Calculated properties

- SiO2 (amorphous, ordinary density, from bond switching), one H2O molecule, at one supercell's bottleneck, ringed by 8 Si and 8 O atoms and centred 1.98 Å from the nearest atom of the empty host, with a closest H–O contact of 1.60 Å: r2SCAN+rVV10 (remark: not checked against measurements; the glass is a bond-switching model) barrier to permeation (highest point of the easiest path through the glass, relative to the free gas) 0.46 eV, barrier to diffusion (highest point of the easiest path through the glass, relative to the lowest site) 1.09 eV, zero-point correction to the barrier to permeation 0.12 eV
- Ga2O3 in the amorphous phase, O atom (bonded to 3 Ga; 3.68 Å from the defect) at an O vacancy (charge +2; the missing O was bonded to 3 Ga; nearest metals Ga at 2.4 Å, Ga at 2.5 Å, Ga at 2.6 Å, Ga at 3.5 Å and Ga at 3.5 Å): HSE06 on r2SCAN geometries (remark: such values missed their lab check; a learned potential made the glass; includes a lasting rearrangement of the glass) quadrupole coupling C_Q of ¹⁷O 3.89 MHz
- Al3V [I4/mmm, no. 139], V-rich by 0.2 at.%, D0_22 phase: RPBE + dilute-defect thermodynamics (remark: the same calculation in r2SCAN missed its lab check on diffusion in compounds; uses lower magnetic states in which it wasn't relaxed) effective activation energy at 300 °C of diffusion by the V vacancy, formation plus migration (in the basal plane) 5.51 eV, effective activation energy at 300 °C of diffusion by the Al antisite-vacancy pair, formation plus migration (in the basal plane) 8.48 eV, effective activation energy at 300 °C of diffusion by the V antisite-vacancy pair, formation plus migration (in the basal plane) 2.15 eV
- Si DB with Si_2O backbonding near the HfSiO4/Si(001) interface, 0.6 Å into the Si from interface 2, the lower (001) face of Si against HfSiO4, Fermi level at the VBM of Si, against H2 molecules: DFT (r2SCAN) (remark: one site in one model; not checked against measurements) formation energy from the H-passivated site (charge +1) 1.08 eV, formation energy from the H-passivated site (charge 0) 1.17 eV
- gas-phase ion-pair formation e⁻ + EtNH2 → NHEt⁺ (rearranged) + H⁻ + e⁻, parent molecule: ethylamine: r2SCAN-D4//ωB97X-D3(BJ) (remark: not checked against measurements) thermochemical threshold energy at 0 K 8.75 eV
- PtAl [P2_13, no. 198], randomly distributed Al vacancies, 6.2 defects per 100 lattice sites, i.e. 12% of the Al sublattice: r2SCAN on PBEsol geometries rough share of the projected density of states at the Fermi level (on Al) 11 %, rough share of the projected density of states at the Fermi level (on Pt) 89 %
- HfZrO4 [Pc, no. 7], point defect N_i, polar orthorhombic phase, alternating Hf and Zr (001) layers, charge state +3, C1 symmetry: PBEsol at r2SCAN's lattice mean distance from N to 3 O neighbours (for the defect's N) 1.422 Å
- gaseous RuH(CO)⁺, cation of: carbonylhydridoruthenium: ωB97M-V//ωB97X-D3(BJ) ground-state spin multiplicity 3
- alpha-LuAlB4, r2SCAN-relaxed structure, c < a < b: r2SCAN + Boltzmann transport with a constant mean free path (remark: not checked against measurements) transverse orbital magnetoresistance Δρ/ρ (averaged over three axes, with field times mean free path at 100 T nm) 4.2 %, transverse orbital magnetoresistance Δρ/ρ (averaged over three axes, with field times mean free path at 1000 T nm) 67 %, longitudinal orbital magnetoresistance Δρ/ρ (averaged over three axes, with field times mean free path at 100 T nm) 2.1 %, longitudinal orbital magnetoresistance Δρ/ρ (averaged over three axes, with field times mean free path at 1000 T nm) 23 %
- rutile GeO2, point defect N_O, neutral charge state, 1 unpaired electron, defect concentration 1 × 10²⁰ cm⁻³, T = 300 K, RTA: HSE06 (partly with r2SCAN force constants) + T-matrix and Boltzmann transport (remark: the same calculation in r2SCAN missed its lab check; leaves out scattering by the defect's spin or reorientation) phonon frequency (below which 50% of the heat is carried) 4.0 THz, phonon mean free path (below which 50% of the heat is carried) 70 nm
- MeOH adsorbed on hydroxylated monoclinic ZrO2(-111), with 4.5 bridging OH per nm², undissociated, 0.75 molecules/nm²: RPA@PBEsol//r2SCAN+rVV10 (remark: not checked against measurements; a bond of the surface opens) adsorption energy (negative if bound) -1.16 eV
- Al3Zr [I4/mmm, no. 139], off-center substitutional H at the Al site, 4c sublattice of Al, Strukturbericht D0_23: RPBE + defect scattering theory (remark: not checked against measurements) residual resistivity in the dilute limit (averaged over directions) 13.0 μΩ cm per at.%
- a-InGaO (In:Ga = 1:2), In atom (bonded to 5 O at 2.08 to 2.14 Å), quenched, defect-free, sample ID 2: r2SCAN with semicore states (remark: such values missed their lab check, which had only other elements; a learned potential made the glass) quadrupole coupling C_Q of ¹¹⁵In -169 MHz
- ruthenium (0001) surface, bare before adsorption, with 1.3 × 10¹⁴ H atoms/cm² adsorbed, reaction H(g) → H(surface), lateral cell area of 0.76 nm²: rev-vdW-DF2//r2SCAN+rVV10 (remark: r2SCAN+rVV10 missed its lab check) mean reaction energy (from zero up to this coverage) -3.02 eV
- CH2CH* → CH2* + CH* on W(110): harmonic transition-state theory on r2SCAN+rVV10//rev-vdW-DF2 (remark: the same calculation in rev-vdW-DF2 missed its lab check on barriers) log10 of the forward rate constant in s⁻¹ (200 °C) 4.6, log10 of the forward rate constant in s⁻¹ (300 °C) 6.1, log10 of the forward rate constant in s⁻¹ (400 °C) 7.2, log10 of the backward rate constant in s⁻¹ (300 °C, per site at unit coverages) -1.9
- COOH adsorbed on Si-terminated Mo5Si3(110): rev-vdW-DF2 shortest bond from adsorbate O to surface Mo 2.17 Å, shortest bond from adsorbate C to surface Mo 2.15 Å, longest O-C bond length within the adsorbate 1.34 Å, O-H bond length within the adsorbate 0.99 Å
- NH2- and H-passivated Si(100)-(2×1) with one of each on every dimer and the NH2 groups lined up on a single side of the row, reaction NH2* + aniline → NHPh* + NH3, in-plane cell area 1.18 nm², pressure of the gas 10 Pa: transition-state theory on r2SCAN+rVV10 (remark: this method missed its lab check on sticking probabilities; with estimated vibrations) log10 of the net rate per site in s⁻¹, ignoring competing reactions (150 °C) -10.7, log10 of the net rate per site in s⁻¹, ignoring competing reactions (250 °C) -8.9, log10 of the net rate per site in s⁻¹, ignoring competing reactions (350 °C) -7.7, log10 of the net rate per site in s⁻¹, ignoring competing reactions (450 °C) -6.8
- an extra Ca atom in organosilicate glass (SiCOH) with one methyl group to each Si, charge +2, mean over cells: PBEsol on r2SCAN geometries (remark: not checked against measurements; the glass is a bond-switching model; a saddle is unconfirmed) barrier to migrate 10 Å from its lowest site 1.75 eV
- SiC [P6_3mc, no. 186], F_C at the Si-core 30° Shockley partial in the basal plane, 4H polytype, Burgers vector 1/3⟨1-100⟩, line along ⟨11-20⟩, glide plane (0001), core structure: glide set, with its core atoms paired along the line, one defect per 12.3 Å of line: HSE06 on r2SCAN geometries (remark: not checked against measurements) most stable charge state (at the core, Fermi level at mid-gap) 1 e, most stable charge state (in the bulk, Fermi level at mid-gap) 1 e, transition level above the bulk valence band (+1/-1, at the core) 2.38 eV, transition level above the bulk valence band (+3/+1, in the bulk) 1.12 eV, transition level above the bulk valence band (+1/0, in the bulk) 2.88 eV, transition level above the bulk valence band (0/-1, in the bulk) 3.02 eV
- bare Rh(111), Cl atom (bonded to Mo, and to Rh of the surface) of intact adsorbed MoO2Cl2, coverage 1.01 per nm²: r2SCAN ΔSCF on r2SCAN+rVV10 geometries (remark: its lab check passed, but had no case like this; at best metastable, as a reacted form is lower) core-level Cl 2p3/2 binding energy (from the Fermi level, calibrated to one measured line) 198.57 eV
- baddeleyite-type HfO2, point defect Sc_Hf, charge 0, spin 1/2, about C1 symmetry, nucleus: Hf with 7 O at 2.04 to 2.23 Å, 2.23 Å from the atom with the most spin: PBEsol on HSE06 geometries (remark: a lower, rearranged state exists; the isotropic part lacks core polarization) isotropic ¹⁷⁷Hf hyperfine coupling a -10.8 MHz, axial ¹⁷⁷Hf hyperfine coupling b (A∥ = a + 2b) -0.36 MHz
- F-loss channel forming OH⁻ in DEA to gaseous HOF: CCSD(T)//ωB97X-D3(BJ) (remark: not checked against measurements) thermochemical threshold energy at 0 K 0.21 eV
- substitutional H on an O site (H_O) in amorphous InGaZnO4 quenched at 3 K/ps: HSE06 (relaxed in HSE06) (remark: a learned potential made the glass; not checked against measurements; leaves out levels buried in the valence band; some of its traps are shallow in r2SCAN, and may ionise in a larger cell) standard deviation over sites of the filled Kohn-Sham defect level (charge -1) 0.28 eV
- aqueous-phase ligand substitution step [Pb(H2O)6]²⁺ + NH3 ⇄ [Pb(NH3)(H2O)5]²⁺ + H2O: r2SCAN-D4/SMD//B3LYP-D4 with 12 explicit outer waters (remark: the same calculation in ωB97M-V/SMD missed its lab check; the method's mean absolute error on like measurements is 1.9 log units) log10 of the binding constant at 25 °C 3.5
- the reaction CH3C(O)O* + O* → CH2C(O)O* + OH* on Mo(111): optB88-vdW//rev-vdW-DF2 (remark: the same calculation in rev-vdW-DF2 missed its lab check) activation barrier from the separately adsorbed reactants 0.66 eV
- dissociative electron attachment to gas-phase Si(SiH3)3 forming SiH3⁻ and Si(SiH3)2: PBE0-D3(BJ)//ωB97X-D3(BJ) (remark: not checked against measurements) thermochemical threshold energy at 0 K 1.50 eV
- amorphous indium gallium zinc oxide with an atomic ratio of In:Ga:Zn = 3:1:1, In atom (bonded to 5 O; to 6 O without the defect; 2.42 Å from the defect) at an O vacancy (charge 0; the missing O was bonded to 2 In and 2 Zn; nearest metals In at 1.8 Å, Zn at 2.0 Å, Zn at 2.1 Å, In at 2.4 Å and Zn at 3.2 Å): LAK on r2SCAN geometries (remark: such values missed their lab check, which had only other elements; a learned potential made the glass) quadrupole coupling C_Q of ¹¹⁵In 291 MHz
- Sb_2O≡Ga• centre near the interface of Al2O3 on Ga-terminated GaSb(001), interface 1 (cation-terminated upper (001) face of GaSb under Al2O3), 0.0 Å into GaSb: hybrid DFT (HSE06) (remark: one site in one model; a metastable level; this method failed its lab check on Si and SiC) transition level above valence band of GaSb (+1/0) 0.45 eV, transition level above valence band of GaSb (0/-1) 0.28 eV
- gas-phase reaction BF3 + H2O → BF2(OH) + HF: r2SCAN-D4//PBE0-D3(BJ) (remark: not checked against measurements; the barrier from the reactants' complex may be much higher) activation enthalpy at 298 K (one step, from separated reactants) 51.5 kJ/mol
- reaction Al(N(CH3)2)2* → Al(N(CH3)2)* + N(CH3)2* on Al-terminated RuAl(100): RPBE//rev-vdW-DF2 (remark: this method puts whole depositions too far uphill) reaction energy (each species adsorbed separately) 0.42 eV
- P4mm PbTiO3(001) ferroelectric capacitor with RuO2-terminated SrRuO3(001) top and bottom electrodes in short circuit, 17 cation planes thick, ending in PbO, cubic perovskite SrRuO3 strained to fit the film, abrupt single-domain model, with Ba in place of all the outermost cations at its top interface, polarized toward the top interface: r2SCAN+rVV10 (remark: not checked against measurements; carriers spilled into the film in r2SCAN+rVV10, so barriers and fields reflect a pinned band edge, not the interface) out-of-plane electric field in the film (negative if it opposes the polarization) -4.4 MV/cm
- orthorhombic Mo2NiB2, r2SCAN-relaxed structure, a < b < c: r2SCAN + SOC + Boltzmann transport with a constant mean free path (remark: not checked against measurements) transverse orbital magnetoresistance Δρ/ρ (averaged over three axes, with field times mean free path at 100 T nm) 2.2 %, transverse orbital magnetoresistance Δρ/ρ (averaged over three axes, with field times mean free path at 1000 T nm) 64 %, longitudinal orbital magnetoresistance Δρ/ρ (averaged over three axes, with field times mean free path at 100 T nm) 1.0 %, longitudinal orbital magnetoresistance Δρ/ρ (averaged over three axes, with field times mean free path at 1000 T nm) 22 %